Crystal  Functional  Remark  Reaction energy from total electronic energies [eV]  ΔG_rxn (200 °C, each gas at 1 bar) [eV]  ΔG_rxn (300 °C, each gas at 1 bar) [eV]  ΔG_rxn (400 °C, each gas at 1 bar) [eV]
conversion of one Mo(C6H6)2(g) with 18 N2H4(g) to Mo(s), releasing 12 HCN(g) and 24 NH3(g)  optB88-vdW//rev-vdW-DF2  this method missed its lab check, putting depositions too far uphill  -10.87  -25.61  -28.29  -30.99